HSE06 run on wurtzite gallium nitride in P63mc, #186, Ca-Al pair (Ca_Ga–Al_Ga), charge 0, spin 1/2, about C1 symmetry, nucleus: Ga with 4 N at 1.93 to 1.96 Å, 1.96 Å from the atom with the most spin (remark: the isotropic part lacks core polarization) finished: Fermi contact term for ⁶⁹Ga = -96.5 MHz, axial hyperfine coupling constant b of ⁶⁹Ga (with A∥ = a + 2b) = 1.35 MHz